According to DFT (PBEsol), the (112̄0) Al₂BAs₃ surface [#156] (9.5 Å film) has an electron affinity of 4.5 eV.
At the DFT (PBEsol) level, the (010) face of magnesium zinc oxide MgZnO₂ [#8] (6.5 Å film) shows an electron affinity of 3.6 eV.
According to DFT (LDA), a 2D sheet of Sn₂BiSb₃Te₈ [#6] (2 layers) has an electron affinity of 4.5 eV.
At the rVV10 level, a 2D sheet of lead tin sulfide PbSnS₂ [#38] (1 layer) (remark: doubtful) shows an electron affinity of 2.8 eV.
At the DFT (PBEsol) level, the (010) GeSiO₄ surface [#7] (14.1 Å film) shows an electron affinity of 5.0 eV.
According to DFT (PBE), the (010) surface of HfO2 [Pca21] (5.0 Å film) has an electron affinity of 3.7 eV. Experimentally, HfO2 (phase not stated) has an electron affinity of 2.5 eV.
At the hybrid DFT (HSE06) level, the (0001) phenacite-type Ge₃N₄ surface (7.8 Å film) shows an electron affinity of 4.9 eV.
According to DFT (LDA), the (100) surface of Li3GaAl2O6 [C2/m] (8.7 Å film) has an electron affinity of 3.0 eV.
According to DFT (PBE), the (11-20) surface of CuPt-ordered InGaAs2 [R3m] (10.4 Å film) has an electron affinity of 4.1 eV.
At the RPBE level, the (110) rock-salt CsF surface [#225] (17.1 Å film) shows an electron affinity of 0.9 eV.
According to DFT (LDA), the (100) Pb₂SSe surface [#129] (8.6 Å film) has an electron affinity of 3.8 eV.
At the hybrid DFT (HSE06) level, a 2D sheet of Ge₂Sc₂Se₅ [#164] (2 layers) shows an electron affinity of 4.7 eV.
At the DFT (PBE) level, the (112̄0) InGaNAs surface [#156] (3.8 Å film) shows an electron affinity of 3.6 eV.
According to HSE06@PBE, the (100) Ge₂Si surface [#12] (6.0 Å film, hydrogen-capped) has an electron affinity of 2.8 eV.
At the DFT (PBEsol) level, the (110) surface of zinc-blende AlP [F-43m] (11.6 Å film) shows an electron affinity of 4.6 eV.
At the DFT (r2SCAN) level, a 2D sheet of Hf₂ZrS₄Te₂ [#12] (2 layers) shows an electron affinity of 5.1 eV.
According to HSE06+D3(BJ), the (112̄0) Li₂Ag₂Cl₃Br surface [#160] (9.5 Å film) has an electron affinity of 3.4 eV.
According to DFT (LDA), the (100) face of tin silicide SnSi₂ [#119] (8.3 Å film, hydrogen-capped) has an electron affinity of 3.8 eV.
According to PBE+D4, a 2D sheet of tolbachite (CuCl₂) [#12] (2 layers) has an electron affinity of 6.0 eV.
According to DFT (PBE), the (001) surface of rock-salt ScN [Fm-3m] (11.2 Å film) has an electron affinity of 3.5 eV.
At the DFT (PBEsol) level, a 2D sheet of Sb₃GaSe₄Te₂ (remark: doubtful) shows an electron affinity of 4.8 eV.
At the DFT (r2SCAN) level, the (10-10) surface of Li2SnF6 [P-31m] (17.5 Å film) shows an electron affinity of 3.0 eV.
At the PBE0@PBE level, the (001) surface of AgAsO2 [C2] (18.9 Å film) shows an electron affinity of 2.2 eV.
According to rev-vdW-DF2, a 2D sheet of BN [#187] (2 layers) (remark: doubtful) has an electron affinity of 1.7 eV. As measured, BN (cubic, F-43m) has an electron affinity of -0.3 eV.
At the DFT (PBE) level, the (010) GeSi₂N₄ surface [#11] (6.0 Å film) shows an electron affinity of 4.6 eV.
At the DFT (PBEsol) level, a 2D sheet of Bi₅SbSe₉ shows an electron affinity of 5.1 eV.
According to hybrid DFT (HSE06), a 2D sheet of indium gallium selenide In₃GaSe₄ [#6] (1 layer) (remark: doubtful) has an electron affinity of 4.0 eV.
According to HSE06@PBE, the (110) surface of CsTlClI [P4mm] (3.4 Å film) has an electron affinity of 1.8 eV.
According to DFT (LDA), a 2D sheet of As₄S₃Se₃ [#8] (1 layer) has an electron affinity of 4.7 eV.
At the DFT (PBE) level, the (110) zinc-blende BP surface [#216] (6.4 Å film) shows an electron affinity of 5.1 eV.
At the HSE06@PBE level, the (11-20) surface of Ca3SSe2 [P-6m2] (8.2 Å film) shows an electron affinity of 2.2 eV.
According to DFT (PBE), the (010) surface of MgGeP2 [Pna21] (12.2 Å film) has an electron affinity of 4.1 eV.